First-principles data

compound	system	theory	remark	result
nitrided Si(001)/SiO2 stack	Si atom (bonded to 1 O at 1.66 Å, 1 N at 1.70 Å and 2 Si at 2.33 to 2.42 Å; bonded to the added N; 1.1 Å into the Si from the interface) at a regular Si-Si bond with added N (charge -1; 1.0 Å into the Si from the interface) in a stack	PBEsol ΔSCF on HSE06 geometries	atoms' shifts narrowly missed their lab check; one small model of the interface; the frozen core made Si's shifts 12% too large in test molecules	ΔEB(Si 2p) relative to the same atom in the defect-free system -0.15 eV; initial-state part of the defect-induced Si 2p BE shift (same atom, with vs. without the defect) -0.48 eV; ΔEB^final(Si 2p), screening term only, vs. the same atom without the defect 0.33 eV
nitrided SiO2 film on a 4H-SiC(11-20) substrate	Si atom (bonded to 1 H at 1.79 Å and 3 C at 1.83 to 1.86 Å; bonded to the added H; 3.9 Å into the 4H-SiC from the interface) at interstitial H (charge +1; 3.3 Å into the 4H-SiC from the interface) in a stack	PBEsol ΔSCF on HSE06 geometries	atoms' shifts narrowly missed their lab check; one small model of the interface; the frozen core made Si's shifts 12% too large in test molecules	ΔEB(Si 2p) relative to the same atom in the defect-free system 1.02 eV; initial-state part of the defect-induced Si 2p BE shift (same atom, with vs. without the defect) 1.09 eV; ΔEB^final(Si 2p), screening term only, vs. the same atom without the defect -0.07 eV
4H-silicon carbide	Au interstitial defect (Au_i), 4H polytype, charge +1, on the Si site with 4 C at 1.89 to 1.90 Å, atom: Si with 4 C at 1.83 to 1.95 Å, 1 Au at 2.27 Å and 5 Si at 2.41 to 2.56 Å, part of the defect	PBEsol ΔSCF on r2SCAN geometries	such values missed their lab check; the frozen core may make Si's shifts 10 to 20% too large	ΔEB(Si 2p) relative to the perfect-crystal Si site average 1.61 eV
SiO2/Si3N4	Si atom (bonded to 4 N at 1.69 to 1.90 Å; 4.9 Å from the defect's centre; 2.4 Å into the amorphous Si3N4 from the interface) at a Si dangling bond (backed by three N) with Al in place of the Si (charge 0; 1.8 Å into the amorphous Si3N4 from the interface) in a stack	PBEsol ΔSCF on HSE06 geometries	atoms' shifts narrowly missed their lab check; one small model of the interface; the frozen core made Si's shifts 12% too large in test molecules	ΔEB(Si 2p) relative to the same atom in the defect-free system 0.00 eV; initial-state part of the defect-induced Si 2p BE shift (same atom, with vs. without the defect) 0.00 eV; ΔEB^final(Si 2p), screening term only, vs. the same atom without the defect 0.00 eV
Hf0.5Zr0.5O2 (orthorhombic, (100) orientation) on SiO2 (amorphous)	Si atom (bonded to 4 O at 1.58 to 1.64 Å; 3.9 Å from the defect's centre; 0.5 Å into the amorphous SiO2 from the interface) at interstitial H (charge +1; 1.0 Å into the amorphous SiO2 from the interface) in a stack	r2SCAN ΔSCF on HSE06 geometries	atoms' shifts narrowly missed their lab check; one small model of the interface; the alloy is an ordered stand-in; the frozen core made Si's shifts 12% too large in test molecules	Si 2p binding energy shift relative to the average inside the defect-free amorphous SiO2 -0.57 eV
lanthanum-doped HfO2/SiO2 on (001) silicon	Si atom (bonded to 1 O at 1.64 Å, 1 Cl at 2.04 Å and 2 Si at 2.36 to 2.37 Å; bonded to the added Cl; 0.5 Å into the Si from the Si/SiO2 interface at the channel's lower face) at a Si dangling bond (backed by two Si and one O) with added Cl (charge 0; 0.4 Å into the amorphous SiO2 from the Si/SiO2 interface at the channel's lower face) in a stack	HSE06 ΔSCF	atoms' shifts narrowly missed their lab check; one small model of the interface; the frozen core made Si's shifts 12% too large in test molecules	ΔEB(Si 2p) relative to the same atom in the defect-free system 0.65 eV
atomistic model 2 of the all-amorphous SiO2-on-InGaZnO4 stack	Si atom (bonded to 3 O at 1.58 Å and 1 H at 1.61 Å; bonded to the added H; 5.1 Å into the amorphous SiO2 from the interface) at an O vacancy with added H (charge +1; 5.7 Å into the amorphous SiO2 from the interface) in a stack	PBEsol ΔSCF on HSE06 geometries	atoms' shifts narrowly missed their lab check; one small model of the interface; a final state kept from drawing electrons into an empty level; the frozen core made Si's shifts 12% too large in test molecules	Si 2p binding energy shift relative to the average inside the defect-free amorphous SiO2 1.35 eV; initial-state (IS) core-level shift ΔEIS of Si 2p, with the mean binding energy inside the defect-free amorphous SiO2 taken as zero 1.67 eV; final-state contribution to the Si 2p core-level shift relative to the mean line inside defect-free amorphous SiO2 -0.32 eV
Si4O5N2 on Si(001)	Si atom (bonded to 1 H at 1.67 Å and 4 Si at 2.34 to 2.47 Å; bonded to the added H; 6.5 Å into the Si from the interface) at interstitial H (charge -1; 7.4 Å into the Si from the interface) in a stack	r2SCAN ΔSCF on HSE06 geometries	atoms' shifts narrowly missed their lab check; one small model of the interface; the frozen core made Si's shifts 12% too large in test molecules	ΔEB(Si 2p) referenced to the mean EB inside the Si without the defect -0.47 eV